{"formula": "Mo₆GaSi", "sg": "No. 200", "case": "arsenic dopant on a silicon site (AsSi), sublattice concentration 1/4", "xc": "HSE06 hybrid DFT", "density of states within about 0.4 eV of the Fermi level [states/eV per atom]": 0.381}
{"formula": "Au3Ag2", "sg": "P4/m", "xc": "PET-OMAD-S (machine-learned potential)", "formation energy [eV/atom]": -0.05}
{"formula": "Y₆TaO₁₂", "sg": "No. 148", "xc": "TPSS", "remark": "doubtful: it includes the strain energy of another functional's geometry", "formation energy [eV/atom]": -3.45}
{"formula": "CoPdSb2", "sg": "P-3m1", "xc": "PET-OMat-S (machine-learned potential)", "elastic constant C44 [GPa]": 53.52, "Poisson's ratio (Hill average)": 0.336, "longitudinal speed of sound in a polycrystal [km/s]": 4.371, "transverse speed of sound in a polycrystal [km/s]": 2.175, "elastic Debye temperature [K]": 272.9}
{"formula": "Ga₃B₅In₄P₈As₄", "sg": "No. 5", "xc": "r2SCAN meta-GGA", "mean distance from Ga to its 4 nearest neighbours [Å]": 2.388, "mean distance from B to its 4 nearest neighbours [Å]": 2.095}
{"formula": "(100)-oriented PdAu₄Ag₄ surface", "sg": "No. 139", "case": "8.6 Å thick layer", "xc": "r2SCAN+SOC", "work function [eV]": 4.64}
{"formula": "FePtPdNi₅", "sg": "No. 123", "case": "cobalt dopant on a nickel site (CoNi) (next to 4 Fe and 8 Ni), sublattice concentration 1/20", "xc": "OFR2", "density of states within about 0.4 eV of the Fermi level [states/eV per atom]": 1.059, "spin polarisation near the Fermi level [%]": -46.79, "net spin moment of the cell [μB]": 27.27, "largest spin moment on one atom [μB]": 2.906}
{"formula": "Tl₂PdClBr₃", "sg": "No. 38", "xc": "DFT (PBEsol)", "transverse speed of sound in a polycrystal [km/s]": 1.177, "elastic Debye temperature [K]": 123.1}
{"formula": "TiGeO₄", "sg": "No. 65", "xc": "rigid-ion Morse (force field)", "volume [Å³/atom]": 9.9}
{"formula": "CaMnF6", "sg": "C2/m", "case": "(010) surface, 11.4 Å film", "xc": "SevenNet-l3i5 (machine-learned potential)", "surface energy [J/m2]": 0.55}
{"formula": "(100)-oriented HfPdCu surface", "sg": "No. 107", "case": "8.4 Å thick layer", "xc": "HSEsol", "work function [eV]": 4.13}
{"formula": "(112̄0)-oriented CoPdNi₅ surface", "sg": "No. 160", "case": "3.8 Å thick layer", "xc": "r2SCAN meta-GGA", "magnetic moment [μB/atom]": 0.95}